With rev-vdW-DF2, we obtain for Al(N(CH3)2)(CH3O) adsorbed on the aluminum-terminated (110) face of D0₂₃-type ZrAl3 a r(Al–O) within the adsorbate of 1.83 angstrom and a r(C–O) within the adsorbate of 1.44 angstrom.